Formula & Space group & Theory & Mean atomic volume [A^3/atom] \\
\hline
Al1 Ni2 Si1 & Fm-3m, cubic & r2SCAN & 11 \\